Simulation summary

compound  symmetry  theory  energy of formation [eV/atom]
Ac₃CoO₆  Cmc2₁  r²SCAN  -3.04
Mo₁₅O₄₈TiY₁₆  P1̄  r²SCAN  -2.85